Simulation summary

Task: estimate the optB88-vdW//rev-vdW-DF2 result for the reaction Co(Me-amd)2(g) + Si2H6(g) → CoSi2(s) + 2 CH3CHNCH3(g) + 2 HCN(g) + 4 H2(g) (Me-amd: N,N'-dimethylacetamidinate) (remark: this method missed its lab check, putting depositions too far uphill).
Answer: ZPE-uncorrected reaction energy (electronic energies only) 1.05 eV, Gibbs reaction energy at 200 °C, all gases at 1 bar each -3.12 eV, Gibbs reaction energy at 300 °C, all gases at 1 bar each -3.87 eV and Gibbs reaction energy at 400 °C, all gases at 1 bar each -4.61 eV

Q: What does B3LYP-D4/C-PCM give for the second transition state for cleavage of the Ge–Si bond in the SiGe cluster model GeH2(OH)-SiH3 by NH2O⁻ in water (3 further explicit waters, etchant at 1 mol/L, associative path; at this point: Ge-Si breaks)?
A: The length of the Ge–Si bond to the leaving group is 3.411 Å and the magnitude of the imaginary vibrational frequency is 49 1/cm.

Q: What does RPBE+D4 give for interstitial N at the coincidence interface of Si-terminated CoSi2(111) with two sheets of graphene (one solute atom per 1.10 nm², matched at 3:7 surface cells, rotated by 10.9°, graphene strained by 0.1% and 0.1%) (remark: not checked against measurements; an idealized interface, with no sites tried inside the graphene)?
A: The segregation energy from its most stable form, which pushes one Co off its site into an interstice, in bulk CoSi2 (negative if bound) (most stable site) is -1.79 eV.

Task: estimate the HSE06 result for a Zr–N defect pair (Zr_Al–N_i) in w-AlN (charge -1, spin 1/2, about C1 symmetry, nucleus: N with 2 Al at 1.78 to 1.89 Å and 1 Zr at 2.04 Å, part of the defect and with the most spin) (remark: this charge is never the stable one).
Answer: ¹⁴N isotropic hyperfine coupling constant 26.7 MHz, axial part b of the ¹⁴N hyperfine interaction (A∥ = a_iso + 2b) 21.1 MHz, ¹⁴N nuclear quadrupole coupling constant 3.34 MHz, nuclear quadrupole coupling asymmetry η 0.05, site spin magnetisation (Voronoi-cell integration) 0.420 electrons and s-projected spin magnetization within the atom's PAW sphere 0.014 electrons

Q: What does r²SCAN on HSE06 geometries give for Mg on Ga's site next to Mn on Ga's site in wurtzite GaN (P63mc) (charge -1, spin 2, about Cs symmetry, nucleus: Ga with 4 N at 1.92 to 1.95 Å, 3.21 Å from the atom with the most spin, mean of 2 alike) (remark: the isotropic part lacks core polarization; in a test radical the isotropic part was over 25% off the all-electron value)?
A: The ⁶⁹Ga isotropic hyperfine coupling is 15.9 MHz and the ⁶⁹Ga anisotropic hyperfine parameter b (A∥ = a + 2b) is 0.95 MHz.

Task: estimate the harmonic transition-state theory on RPBE//rev-vdW-DF2 result for the step HCOOH* → CHOH* + O* on DMBD-precovered Ru(0001) (1.3 DMBD/nm²) (1.59 nm² cell, dmbd: 2,3-dimethylbutadiene) (remark: any barrier to entering the layer is left out).
Answer: log10 of the reactive sticking coefficient at 300 °C, neglecting site blocking by the layer -11.6

Q: What does harmonic transition-state theory on optB88-vdW//rev-vdW-DF2 give for the reaction Ir(cod)(Cp)* → Ir(cyclo[CCH2CH2CHCHCH2CH2CH])(Cp)* + H* on Ir(111) precovered with 5.6 CO per nm² (1.61 nm² cell, cod: 1,5-cyclooctadiene) (remark: the same calculation in rev-vdW-DF2 missed its lab check on clean surfaces' barriers; any barrier to entering the layer is left out; may be too fast, as any rise to the separated fragments isn't counted)?
A: The log10 of the reactive sticking coefficient at 300 °C, neglecting site blocking by the layer is -0.3.

Q: What does HISS give for a substitutional F impurity at the O site (FO) in sinoite (Si2N2O) (overall spin moment 1 μB when the defect charge is 0, 0 μB when it is -1, metastable arrangement when it is -1) (remark: one charge is never the lowest (negative U); such values missed their lab check)?
A: The vertical optical emission energy, conduction band to defect, charge 0 before capture is 0.69 eV, the vertical photoionization energy for electron emission from charge state -1 is 3.71 eV, the Eem for hole capture at q = -1 (vertical, if radiative) is 3.72 eV and the vertical optical transition energy for hole ionization at q = 0 is 6.74 eV.